Computed values

| Formula | Space group | Case | Functional | Remark | Energy per atom relative to the bulk crystal at 0 K [eV per atom] | Excess energy normalized by the nominal surface area at 0 K [J/m²] |
|---|---|---|---|---|---|---|
| NiAl | Pm-3m | free-standing 0.65 nm diameter [111] nanowire, 14 atoms per repeat, as Al7Ni7 | r2SCAN | not checked against measurements | 1.000 | 2.22 |